DFT results

| Crystal | Symmetry | Method | Result |
|---|---|---|---|
| CaY2Cu | P4/mmm | r2SCAN meta-GGA | reflectance (450 nm) 46 %; reflectance (550 nm) 60 %; reflectance (633 nm) 60 %; reflectance (650 nm) 60 % |
| C2H2N10Rb2 | P2_1/c | r2SCAN+rVV10 | computed least direct gap 4.59 eV |
| Ba3Bi2ThO9 | P-3m1 | r2SCAN meta-GGA | interband ε2 (0.5 eV) 15; interband ε2 (0.75 eV) 8.2; interband ε2 (1 eV) 5.5; interband ε2 (1.25 eV) 4.1; interband ε2 (1.5 eV) 3.3; interband ε2 (2 eV) 1.2 |
| Rb6I2BrCl3 | C2/m | r2SCAN+rVV10 | electrons per atom (filled shells, Rb 4p) 6.0; band centre from the valence band top (filled shells, Rb 4p) -9.35 eV; electrons per atom (filled shells, I 5p) 5.7; band centre from the valence band top (filled shells, I 5p) -0.44 eV; electrons per atom (filled shells, Br 4p) 5.8; band centre from the valence band top (filled shells, Br 4p) -0.90 eV |
| matlockite-type CaHBr | - | r2SCAN+rVV10 | quadrupole coupling size (H) 0.0005 MHz; highest NQR line (H) 0.0003 MHz; field gradient Vzz (Br) -3.89 ×10²¹ V/m²; field gradient's asymmetry (Br) 0.00; quadrupole coupling size (Br) 29.0 MHz; highest NQR line (Br) 14.5 MHz |
| NbNiRu | Amm2 | r2SCAN meta-GGA | nearest neighbours (Nb–Ru) 2.56 Å; nearest neighbours (Nb–Ni) 2.60 Å |
| Ta3V8Sn | P3m1 | r2SCAN meta-GGA | reflectance (450 nm) 59 %; reflectance (550 nm) 57 %; reflectance (633 nm) 59 %; reflectance (650 nm) 59 % |
| AgHgBr4 | C2/m | r2SCAN+rVV10 | states at Fermi level with spin-orbit coupling 0.40 per eV per atom |
| K2CdZrSe4 | P2/m | HSE06 hybrid DFT | computed least direct gap 1.37 eV; computed band gap with spin-orbit coupling 1.22 eV |
| Na2LiLaBr6 | R3 | r2SCAN+SOC | valence spin splitting 0.00 meV; conduction spin splitting 4 meV |
| B2O3 | C2/m | r2SCAN+rVV10 | electron density of states mass 4.3 m_e; effective density of conduction states at 300 K 2.2e+20 per cm³; distance to the next conduction band 0.06 eV; hole mass 1.8 m_e; hole density of states mass 11 m_e; effective density of valence states at 300 K 9.5e+20 per cm³ |
| La5Se6 | C2/m | r2SCAN+rVV10 | resistivity times mean free path along worst axis 28.7 ×10⁻¹⁶ Ω m² |
| C16H14N4OS | P-1 | r2SCAN+rVV10 | electron density of states mass 9.9 m_e; effective density of conduction states at 300 K 7.8e+20 per cm³; distance to the next conduction band 0.21 eV; hole mass 7.3 m_e; hole density of states mass 8.5 m_e; effective density of valence states at 300 K 6.3e+20 per cm³ |
| SrPd2Au10 | Fmmm | r2SCAN meta-GGA | interband ε2 (3 eV) 10; interband ε2 (5 eV) 5.2 |
| Sr2PtRuO6 | C2/m | r2SCAN meta-GGA | mean Bader basin volume (Sr) 16.0 Å³; mean Bader basin volume (Pt) 17.8 Å³; mean Bader basin volume (Ru) 10.0 Å³; mean Bader basin volume (O) 12.6 Å³ |
| Pd2Sb | Cmc21 | r2SCAN meta-GGA | bulk modulus 138 GPa |